Calculations on BaY₂Se₄ in Pnma, orthorhombic with HSE06 hybrid DFT yield a calculated Eg of 2.16 eV.
With r2SCAN+DMFT at 600 K with no U on the anions, paramagnetic, from the conductivity under 0.5 eV, we obtain for Ti6In2O in C2/m a DMFT plasma energy from the partial conductivity sum rule with a cutoff of 0.5 eV of 3.47 eV.
With r2SCAN meta-GGA, we obtain for LaPO4 in P21/c a calculated density of 5.03 g/cm^3, an energy relative to competing phases of -179 meV per atom and a crystal binding energy relative to isolated atoms of 6.41 eV atom⁻¹. When it is measured, the density is 5.08 g/cm³ (monazite, calculated from cell).
Calculations on Cu₂SiSe₃ in Cc, monoclinic with r2SCAN+D4 yield a static relative permittivity of 12.0.
Calculations on Ti₂W₂C₃ in R3̄m, rhombohedral with r2SCAN meta-GGA yield a calculated density of 10.73 g/cm^3, a crystal binding energy relative to isolated atoms of 7.52 eV atom⁻¹ and a DOS at EF of 0.265 per eV per atom.
Calculations on anilite (Cu₇S₄) with r2SCAN, from the elastic constants yield a longitudinal elastic wave velocity of the polycrystalline aggregate of 4.47 km/s, a polycrystalline transverse sound velocity of 1.77 km/s and an elastic Debye temperature of 235 K.
Calculations on Pd₅B₃(001) surface in I4/mcm, tetragonal with r2SCAN meta-GGA yield a surface formation energy of 0.96 J/m^2.
Calculations on Sc₃AsTe₃ in I4₁32, cubic with r2SCAN meta-GGA yield a formation energy of -1.46 eV atom⁻¹.